bare Co(0001), etch step XeF2(g) → F (on 3 Co) + XeF (on 2 Co) (XeF2 breaking its Xe-F bond), 0.84 nm² cell by rev-vdW-DF2//r²SCAN+rVV10 (remark: not checked against measurements) -> reaction energy from the separated reactants to the product -2.31 eV
interstitial hydrogen in amorphous indium gallium zinc oxide (In:Ga:Zn = 2:3:1), 174-atom sample no. 6 by r²SCAN + transition-state theory (remark: a learned potential made the glass; the activation energy is too high, to judge by measurements) -> log10 of the effective defect diffusivity in cm²/s at 100 °C, Fermi level at the conduction band minimum, including trapping at charge -1 -20.4, log10 of the effective defect diffusivity in cm²/s at 200 °C, Fermi level at the conduction band minimum, including trapping at charge -1 -16.5, log10 of the effective defect diffusivity in cm²/s at 300 °C, Fermi level at the conduction band minimum, including trapping at charge -1 -14.0, log10 of the effective defect diffusivity in cm²/s at 400 °C, Fermi level at the conduction band minimum, including trapping at charge -1 -12.3
clean Ru(0001), Br atom (bonded to Hf, and to 3 Ru of the surface; one of 2 alike) of intact adsorbed HfBr4, coverage 0.99 per nm² by r²SCAN ΔSCF on r²SCAN+rVV10 geometries (remark: its lab check passed, but had no case like this) -> Br 3d5/2 core-level binding energy relative to EF (calibrated against one experimental peak) 69.70 eV
a-SiO2 in the dried state (surface concentration of free OH: 1.4/nm²) with Si sites that are strained and exposed, reaction SiCl4 → SiCl3* + Cl*, 1.45 nm² cell by optB88-vdW//r²SCAN+rVV10 (remark: r2SCAN+rVV10 missed its lab check on barriers; one patch of a glass that a learned potential made; the slab has a lower form) -> surface reaction barrier starting from the adsorbed state 1.09 eV, transition-state level, with the zero of energy at the separated reactants 0.35 eV
zincblende Si0.5Ge0.5, complex of a Ge vacancy defect and a Si vacancy defect, an ordered alloy, charge -1, spin 1/2, about C1 symmetry, nucleus: Ge with 3 Si at 2.39 to 2.41 Å, with the most spin by PBEsol on HSE06 geometries (remark: the ground state is unsure; sensitive to the k-mesh; rough, as it's sensitive to the k-mesh; the isotropic part lacks core polarization) -> isotropic ⁷³Ge hyperfine constant -39.3 MHz, anisotropic ⁷³Ge hyperfine coupling constant b (A∥ = a + 2b) -4.55 MHz
alpha-GeTe, Si interstitial by G0W0 from r²SCAN + r²SCAN+rVV10 relaxation energies (remark: a lower state may be missing; spin-orbit coupling matters here, and is left out; a charge may not be stable; the guest may have taken a host atom's site; not converged with the cell's size; not checked against measurements) -> (2+/+) CTL above the VBM 0.32 eV
amorphous In-Ga-Zn oxide (In:Ga:Zn = 1:3:6), Zn atom (bonded to 4 O; 3.11 Å from the defect) at interstitial H (charge -1; as H on metal; nearest metals Zn at 1.6 Å, Zn at 1.6 Å, In at 2.7 Å, Zn at 3.1 Å and Zn at 3.2 Å) by r²SCAN (remark: such values missed their lab check; a learned potential made the glass; usually not the lowest form at this charge; includes a lasting rearrangement of the glass) -> ⁶⁷Zn quadrupole coupling constant (C_Q) 12.1 MHz, EFG tensor asymmetry 0.69
O on Se's site in free-standing monolayer WSSe (Janus 2H) by rev-vdW-DF2 (remark: not checked against measurements) -> formation enthalpy of the neutral defect with respect to O2(g) and Se(s) -2.10 eV
rocksalt SnP (space group #225), r2SCAN structure by GGA-PBEsol -> product of bulk resistivity and electron mean free path, ρ₀λ, for constant mean free path 9.02 ×10⁻¹⁶ Ω m²
H-terminated GaN(0001) apart from the reaction site, reaction CH3* + H* → CH4(g) (recombinative desorption) at two neighbouring top atoms (B-CH3 and Ga-H), H on three top atoms in four, 1.05 nm² cell by transition-state theory on RPBE//r²SCAN+rVV10 (remark: r2SCAN+rVV10 missed its lab check on barriers) -> log10 k (s⁻¹) for barrier crossing starting from an intermediate, 700 °C 2.1, log10 k (s⁻¹) for barrier crossing starting from an intermediate, 900 °C 4.0, log10 k (s⁻¹) for barrier crossing starting from an intermediate, 1100 °C 5.4
amorphous HfO2 film surface with an areal OH density of 6.7/nm², reaction HfCl4 → HfCl3* + Cl* at a full inhibitor layer of methanesulfonic acid (bound by MeSO3H + OH* → CH3SO3* + H2O; 4.2 per nm²), less one molecule per cell,, 1.19 nm² cell, gas at 10 Pa by transition-state theory on ωB97M-V//r²SCAN+rVV10 (remark: not checked against measurements; one patch of a glass that a learned potential made; the reference layer relaxed to a lower form; with estimated vibrations) -> base-10 logarithm of the unimolecular rate constant from the adsorbed state in s⁻¹ at 250 °C 3.9
surface reaction TiBr4* + AlH2* → AlH2Br* + TiBr3* on the Al-terminated γ-TiAl(110) surface by harmonic transition-state theory on optB88-vdW//rev-vdW-DF2 (remark: the same calculation in rev-vdW-DF2 missed its lab check on barriers) -> log10 of the forward rate constant in site⁻¹ s⁻¹ at 200 °C and unit coverages 9.7, log10 of the forward rate constant in site⁻¹ s⁻¹ at 300 °C and unit coverages 10.2, log10 of the forward rate constant in site⁻¹ s⁻¹ at 400 °C and unit coverages 10.6
vertical heterojunction of single-layer WS2 over single-layer MoS2 in parallel AbA BcB stacking, sites lettered from the bottom, anions in capitals, strained to a common lattice by optB86b-vdW (remark: not checked against measurements) -> potential step (top vacuum minus bottom vacuum) -22.9 mV, interlayer shear mode (SM) frequency for rigid layers 19.5 cm^-1, layer-breathing phonon frequency with the layers treated as rigid 32.9 cm^-1
Mg in place of one Si atom 0.6 Å below the Co/Si-terminated CoSi(100) surface by BEEF-vdW on rescaled rev-vdW-DF2 geometries (remark: the same calculation in rev-vdW-DF2 missed its lab check on pure metals) -> energy change on moving the impurity to this site from an equivalent site 4.4 Å below the surface -0.44 eV
amorphous In-Zn-O with In:Zn = 2:1, O atom (bonded to 3 In and 1 Zn; 3.28 Å from the defect) at interstitial H (charge +1; as a hydroxyl; nearest metals Zn at 2.4 Å, In at 2.7 Å, In at 2.7 Å, Zn at 2.8 Å and In at 2.9 Å) by r²SCAN (remark: such values missed their lab check; a learned potential made the glass; includes a lasting rearrangement of the glass) -> nuclear quadrupole coupling constant C_Q of ¹⁷O 2.60 MHz, EFG tensor asymmetry 0.84
transformation of Si(OH)2(CH3)2 + H3PO4 into Si(OH)(CH3)2(OP(O)(OH)2) + H2O with H2O as the solvent, undissociated molecules at 1 mol/L in pure water, no explicit solvent by DLPNO-CCSD(T)/CBS//B3LYP-D4 plus ωB97M-V/SMD solvation (remark: checked against only a few measurements) -> reaction free energy at 25 °C -3.0 kJ mol⁻¹